- ordered K₂Se₀.₅S₀.₅ [P4/mmm]: PBEsol+D3 (remark: doubtful: it includes the strain energy of another functional's geometry) ΔE_mix vs. Fm-3m K₂Se and Fm-3m K₂S 3.106 meV per atom
- TaVP₂O₁₀ [Cm]: HSE06 calculated band gap 3.08 eV
- Ru₃Cu₃Al₂ [R-3m], neutral ruthenium-on-copper antisite defect (next to 2 Cu and 6 Ru), 32 atoms per supercell, pure elements as reference: PET-MAD-S 1.6 (machine-learned potential) formation enthalpy 0.69 eV
- rutile GeO2 [P42/mnm], (001) surface, 7.2 Å film: PBEsol ionization energy 7.03 eV
- ordered Ba₀.₅Sr₀.₅F₂ [R-3m], neutral strontium vacancy, 24 atoms per supercell, pure elements as reference: SevenNet-l3i5+D3(BJ) (machine-learned potential) formation enthalpy 13.40 eV
- ScAl₂As₃ [P-6m2]: optB88-vdW near-Fermi-level density of states (DOS, window half-width ≈ 0.4 eV) 0.283 states/eV per atom
- CaHfIrZn [F-43m]: PBE near-Fermi-level density of states (DOS, window half-width ≈ 0.2 eV) 0.549 states/eV per atom, mean Fermi velocity ⟨v_F⟩ 5.464 10⁵ m/s
- ordered W₀.₅Mo₀.₅S₂ [Pmmn], free-standing 2D crystal, 1-layer: LDA ionization energy 5.87 eV
- Cu2InAlO4 [C2/m]: PBE electron effective mass 0.53 m0
- Ag3Zn [Pm-3m], (111) surface, 4.6 Å film: PET-MAD-S 1.6 (machine-learned potential) E_surf 0.84 J m⁻²
- GaAl₂NAs₂(1 0 0) slab [Imm2], 3.8 Å thick film: LDA electron affinity (EA) 3.61 eV
- CdSnTe₃(11-20) slab [R3m], 8.7 Å thick film: PBE mean distance to the closest neighbouring atom 2.859 Å, vertical distance between the film's topmost and bottommost nuclei 8.258 Å, shortest nearest-neighbor distance 2.790 Å
- Bi5SbTe3Se6, sheet: LDA (remark: doubtful: it includes the strain energy of another functional's geometry) mixing enthalpy ΔH_mix with respect to Bi₅SbTe₉ and Bi₅SbSe₉ in the same 2D structure 26.36 meV per atom
- Si2CN4 [Aea2], (100) surface, 13.8 Å film: LDA ionization energy 6.86 eV
- Cd₂HgS₂Se(11-20) slab [P3m1], 6.4 Å thick film: PBE calculated band gap 1.31 eV
- HfZrGe₂S₂ [P4mm]: revPBE (remark: doubtful) near-Fermi-level density of states (DOS, window half-width ≈ 0.4 eV) 0.193 states/eV per atom
- beta-Ge₃N₄(0001) slab [P6₃/m], 7.8 Å thick film: HSE06 electron affinity (EA) 4.95 eV
- FeSb2 [I4/mcm]: PBEsol near-Fermi-level density of states (DOS, window half-width ≈ 0.4 eV) 0.844 states/eV per atom, largest local spin magnetic moment μ_spin 1.446 μB
- ferroelectric LiNbO₃(11-20) slab, 10.4 Å thick film: PBE ionization energy 6.67 eV
- WMoN2 [P3m1], O substituting for N (site 4 of 4), 6.25% O: WC near-Fermi-level density of states (DOS, window half-width ≈ 0.4 eV) 0.408 states/eV per atom
- Ga₃P₂As(1 0 0) slab [I-4m2], 5.8 Å thick film: HSE06@PBE electron affinity (EA) 4.73 eV
- Ni₃Ga₂Sb₂ [C2/m]: MACE-MPA-0 (machine-learned potential) formation energy per atom -0.23 eV/atom
- ordered InP₀.₅As₀.₅(1 0 0) slab [Pmn2₁], 4.3 Å thick film: PBE E_surf 0.41 J m⁻²
- 3C-SiC(1 1 0) slab [F-43m], 9.3 Å layer with hydrogen surface passivation: HSE06@PBE calculated band gap 2.98 eV; vs experiment: bulk SiC (3C, F-43m): band gap 2.2 eV (298 K)